DFT results

## Co2AlGe2 [P-3m1], (0001) surface, 4.7 Å film
PBEsol results
γ_surf: 1.2 J m-2

## MoBiF6 [R-3], (10-10) face, 4.9 Å film
PBEsol results
γ_surf: 0.2 J m-2

## Rh2Ni [Pmmn], (001) face, 15.5 Å film
HSE03 results
remark: doubtful: it includes the strain energy of another functional's geometry
γ_surf: 1.8 J m-2

## TiNb [P4/mmm], (110) surface, 12.1 Å film
vdW-DF-cx results
remark: doubtful: it includes the strain energy of another functional's geometry
γ_surf: 2.3 J m-2

## ScGeO [P4/nmm], (100) face, 3.7 Å film
WC results
remark: doubtful: it includes the strain energy of another functional's geometry
γ_surf: 1.0 J m-2

## WMoGe2 [P-6m2], (11-20) surface, 7.9 Å film
PET-OMAD-S (machine-learned potential) results
γ_surf: 2.4 J m-2

## Cs2MgCl4 [I4/mmm], (100) face, 10.1 Å film
PET-MAD-S 1.6 (machine-learned potential) results
γ_surf: 0.2 J m-2

## Mg2NiO3 [P-3m1], (11-20) surface, 4.5 Å film
rigid-ion Morse (force field) results
γ_surf: 2.1 J m-2

## CSi7 [C2/m], (100) surface, 11.2 Å film
PBEsol results
γ_surf: -0.5 J m-2

## CaPt2Ga2 [I4/mmm], (100) face, 4.1 Å film
optB88-vdW results
remark: doubtful: it includes the strain energy of another functional's geometry
γ_surf: 1.2 J m-2

## ScCuSe2 [C2/m], (110) surface, 11.1 Å film
r²SCAN+SOC results
remark: doubtful: it includes the strain energy of another functional's geometry
γ_surf: 0.6 J m-2

## Rh5Ge3 [Pbam], (100) face, 10.8 Å film
r²SCAN+D3(BJ)-ATM results
remark: doubtful: it includes the strain energy of another functional's geometry
γ_surf: 1.8 J m-2

## neptunium [P4/nmm], (100) face, 9.1 Å film
r²SCAN+SOC results
remark: doubtful: it includes the strain energy of another functional's geometry
γ_surf: 1.9 J m-2

## MgZn2F6 [P-31m], (10-10) face, 17.7 Å film
r²SCAN+D4 results
γ_surf: 1.0 J m-2

## LaYO3 [P6/mmm], (10-11) surface, 8.1 Å film
HSE06 results
γ_surf: 0.7 J m-2

## EuHg [Pm-3m], (110) face, 13.4 Å film
r2SCAN results
γ_surf: 0.7 J m-2

## lithium ozonide [Imm2], (100) face, 6.8 Å film
LDA results
remark: doubtful: it includes the strain energy of another functional's geometry
γ_surf: 0.4 J m-2

## Ba2PN3 [P-1], (001) face, 12.5 Å film
PBEsol results
γ_surf: 0.8 J m-2

## ThAsS [P4/nmm], (100) face, 9.9 Å film
TM results
remark: doubtful: it includes the strain energy of another functional's geometry
γ_surf: 1.3 J m-2

## Cs3Rb3Bi2 [P3m1], (11-20) surface, 16.1 Å film
HSE06 results
remark: doubtful: it includes the strain energy of another functional's geometry
γ_surf: 0.2 J m-2

## orthorhombic antiperovskite Ba3SiO, (001) face, 14.8 Å film
HSE06 results
γ_surf: 0.4 J m-2

## PdAl4Si [I41/amd], (110) surface, 10.5 Å film
PBEsol results
γ_surf: 1.2 J m-2

## TiIrCuAl [F-43m], (110) face, 4.3 Å film
r²SCAN+D3(BJ)-ATM results
γ_surf: 2.2 J m-2

## La2Cu2O5 [C2/m], (100) surface, 18.3 Å film
PBEsol results
γ_surf: 0.6 J m-2